{"formula": "LiMgNiSb", "sg": "F-43m, No. 216", "case": "(110)-oriented surface", "xc": "RPBE", "RPBE adsorption energy of H [eV]": -0.43}
{"formula": "Co6Ge6Sc", "sg": "P6/mmm, No. 191", "case": "(0001)-oriented surface", "xc": "RPBE", "RPBE adsorption energy of H [eV]": -0.39, "RPBE adsorption energy of CH3 [eV]": 0.70, "RPBE adsorption energy of H relative to that of CH3 [eV]": -1.09}
{"formula": "Ti3Pt7Cu4", "sg": "Cmmm", "case": "(171) surface, slab: large", "xc": "RPBE", "RPBE adsorption energy of H [eV]": -0.34, "RPBE adsorption energy of CO [eV]": -1.20, "RPBE adsorption energy of H relative to that of CO [eV]": 0.86}
{"formula": "Ge2Pd3Sn", "sg": "Pnma, No. 62", "case": "(011)-oriented surface, slab: large", "xc": "RPBE", "RPBE adsorption energy of H [eV]": 0.02, "RPBE adsorption energy of CO [eV]": -0.44, "RPBE adsorption energy of H relative to that of CO [eV]": 0.46}
{"formula": "GeNi2PSr2", "sg": "Cmc21, No. 36", "case": "(100)-oriented surface", "xc": "RPBE", "RPBE adsorption energy of H [eV]": -0.17}
{"formula": "Pd3Te2", "sg": "R32, No. 155", "case": "(10-11)-oriented surface", "xc": "RPBE", "remark": "relaxed again to a volume 9% larger than its try's", "RPBE adsorption energy of H [eV]": 0.32}
{"formula": "NiZnAs", "sg": "F-43m", "case": "(210) surface", "xc": "RPBE", "remark": "relaxed again to a volume 9% larger than its try's", "RPBE adsorption energy of H [eV]": -0.23}
{"formula": "Ti3SiO", "sg": "Cmcm", "case": "(130) surface", "xc": "RPBE", "RPBE adsorption energy of H [eV]": -1.10}
{"formula": "N2ScTi", "sg": "P4/nmm, No. 129", "case": "(001)-oriented surface, slab: large", "xc": "RPBE", "RPBE adsorption energy of H [eV]": 0.54}
{"formula": "GaGeRu2", "sg": "Fm-3m, No. 225", "case": "(110)-oriented surface", "xc": "RPBE", "RPBE adsorption energy of H [eV]": -0.20, "RPBE adsorption energy of S [eV]": -1.19, "difference in energy of adsorption (H minus S) at the GGA-RPBE level [eV]": 0.99}
{"formula": "Ag2NbSe4Ti", "sg": "Cm, No. 8", "case": "(100)-oriented surface, slab: large", "xc": "RPBE", "remark": "relaxed again to an a axis 15% longer than its try's", "RPBE adsorption energy of H [eV]": 0.26, "RPBE adsorption energy of CO [eV]": -0.25, "RPBE adsorption energy of H relative to that of CO [eV]": 0.52}
{"formula": "LiPt2Cu3", "sg": "Pmmm", "case": "(113) surface", "xc": "RPBE", "RPBE adsorption energy of H [eV]": -0.56, "RPBE adsorption energy of OH [eV]": -0.21, "RPBE adsorption energy of H relative to that of OH [eV]": -0.35}